First-principles data

formula  system  method  remark  optical permittivity perpendicular to c  optical permittivity along c
wurtzite GaN containing 8.33 at.% boron relative to total cations  (0001) film at -2% biaxial strain, one quasi-random Ga44B4N48 cell  LDA  the same calculation in r2SCAN+rVV10 missed its lab check  5.48  5.86